Formula	Space group	Case	Theory	Remark	Result
C6H18N8O6S2	P-1	-1.2% biaxial strain in the (001) plane	r²SCAN+D3(BJ)	doubtful: the cell isn't fully relaxed	calculated Eg (direct) 3.303 eV
cubic CrAl	Fd-3m, no. 227	-	LDA	-	magnetic moment per atom 0.00 μ_B/atom
tetragonal MgTaOs2	P4/mmm, no. 123	-	vdW-DF	-	calculated energy gap 0.00 eV
tetragonal Fe4Pt5Ni	P4/mmm, no. 123	at 6 GPa	PBEsol+DMFT	-	largest paramagnetic-state d-shell local moment at long times 2.602 μB; maximum short-time (τ = 0) d-shell moment 2.831 μB
half-Heusler YNiSb	-	+1.6% biaxial strain in the (001) plane	GW (G0W0@PBE)	-	calculated Eg (direct) 1.532 eV
monoclinic InGa2Te3	C2/m, no. 12	-	HSE06+D3(BJ)	-	calculated energy gap 1.61 eV
tetragonal MgTl2Se4	P-42m, no. 111	-	PBEsol	doubtful: the gap is so narrow that the bands may be inverted	reciprocal of the direction-averaged inverse hole effective mass 0.109 m0
hexagonal UHg2	P6/mmm, no. 191	+3.6% biaxial strain in the (0001) plane	HSE06	-	N(E) within ~0.2 eV of EF 0.390 states/eV per atom; spin polarization near the Fermi level 7.73 %; maximum local spin moment 2.789 μB; strain energy 23.82 meV atom⁻¹; mean biaxial stress (tension positive) 4.269 GPa
Cr3NbZr2N6	P3m1	on the lattice of Cr3NbTi2N6	PBEsol	-	mean nearest-neighbour distance 2.052 angstrom; mean distance d_avg of the 6 nearest atoms from the Zr site 2.184 angstrom
Mg3Pd4Cd2	P-3m1	-	r²SCAN	-	calculated energy gap 0.00 eV
hexagonal Fe2InN	P63/mmc, no. 194	-	SevenNet-0 (machine-learned potential)	-	elastic stiffness constant C44 9.17 GPa; Voigt-Reuss-Hill Poisson ratio ν_VRH 0.400; polycrystalline longitudinal sound velocity 3.111 km s⁻¹; polycrystalline shear wave velocity 1.271 km s⁻¹; Debye temperature derived from elastic moduli 184.0 K
tetragonal Gd2ScO2	I4/mmm, no. 139	-	PET-OMat-S (machine-learned potential)	-	GH 19.60 GPa; VRH Young's modulus 48.26 GPa; elastic stiffness constant C11 82.40 GPa; elastic stiffness constant C12 40.39 GPa; elastic stiffness constant C13 18.82 GPa; elastic stiffness constant C33 21.94 GPa
Rb3NbCO8	Cm	-	PET-MAD-S 1.6 (machine-learned potential)	-	incompressibility 28 GPa
rhombohedral MnCl3	R-3, no. 148	-	r²SCAN+rVV10	-	ρ 2.962 g/cm^3; mean nearest-neighbour distance 2.376 angstrom; a-axis lattice constant 6.069 angstrom; unit cell dimension c 17.01 angstrom; mean distance d_avg of the 6 nearest atoms from the Mn site 2.377 angstrom
cubic Cs2NaIrCl6	Fm-3m, no. 225	-	SevenNet-l3i5 (machine-learned potential)	-	GH 9.79 GPa; VRH Young's modulus 25.29 GPa; elastic stiffness constant C11 32.83 GPa; elastic stiffness constant C12 13.97 GPa; elastic stiffness constant C44 10.04 GPa; Voigt-Reuss-Hill Poisson ratio ν_VRH 0.292
Sn2Re2Se5Te3	P3m1	at 2 GPa	r²SCAN+rVV10	doubtful: the average over energy may be far from the value at the Fermi level itself, and can even change the other way	N(E) within ~0.4 eV of EF 0.526 states/eV per atom
YRu3AlSn	P-6m2	-	PBEsol	-	atomic volume 17.9 A^3/atom
tetragonal Ti5ZnCd2	I4/mmm, no. 139	-	PBEsol	-	N(E) within ~0.2 eV of EF 1.027 states/eV per atom
rhombohedral Ru3Co2Ga5	R-3m, no. 166	on the lattice of Ru3Co2Al5	PBEsol	-	N(E) within ~0.2 eV of EF 0.621 states/eV per atom
tetragonal Au3PS4	I-42m, no. 121	-	PET-OMat-S (machine-learned potential)	-	frequency of the lowest Γ-point optical mode (negative values denote imaginary frequencies) -40.93 cm-1
rhombohedral CrOsCo4Al2	R-3m, no. 166	-	PET-OMat-S (machine-learned potential)	-	GH 79.53 GPa; VRH Young's modulus 212.1 GPa; elastic stiffness constant C11 358.1 GPa; elastic stiffness constant C12 156.3 GPa; elastic stiffness constant C13 117.8 GPa; elastic stiffness constant C33 411.8 GPa
tetragonal Zr3Ru2Cu	P4/mmm, no. 123	-	MACE-MPA-0 (machine-learned potential)	without LO-TO splitting	maximum zone-center phonon frequency (no LO-TO splitting) 201 cm-1
CoPdNi	Imm2	+1.6% biaxial strain in the (001) plane, other dimensions held	PBEsol	-	mean nearest-neighbour distance 2.530 angstrom; distance from cobalt to the closest atom in its first coordination shell 2.525 angstrom; longest Co–neighbour distance in the first coordination sphere 2.711 angstrom
monoclinic Cu2AgAsSeS3	Cm, no. 8	-	MACE-MPA-0 (machine-learned potential)	-	atomic volume 20.8 A^3/atom